Simulation summary

Task: estimate the HSE06 result for Cs2Al2SeS3 (No. 6).
Answer: computed band gap Eg 4.10 eV

Task: estimate the r2SCAN result for Na2HfI6 (No. 148).
Answer: computed band gap Eg 2.51 eV